Simulation summary

HSE06 gives NbZr2 (P6/mmm) a density of states within about 0.2 eV of the Fermi energy of 0.911 states/eV per atom and an average band velocity magnitude at EF of 4.145 10⁵ m/s.
rVV10 predicts that NiGe (P4/nmm) (remark: without LO-TO splitting) has a maximum zone-center phonon frequency (no LO-TO splitting) of 262 cm-1.